Simulation summary

## bilayer of α-In2Se3-type In2S3 (fourfold side down) on α-In2Se3-type In2S3 (fourfold side up) midway between AcBbA BcCaB and AcBbA CaAbC stacking, under a vertical pressure of 2 GPa, sites lettered from the bottom, anions in capitals
r²SCAN+rVV10 results
remark: not checked against measurements; a layer's own planes slip at some shifts, so it may keep its form only by symmetry
energy (enthalpy) relative to AcBbA BcCaB stacking: 41.44 meV per unit cell
interlayer spacing between the facing atomic planes: 2.878 Å